DFT results

Crystal & Space group & Method & ΔE$_{f}$ [eV per atom] \\
\hline
La$_{5}$Ge$_{5}$Si$_{2}$ & Cmcm & r²SCAN & -0.82 \\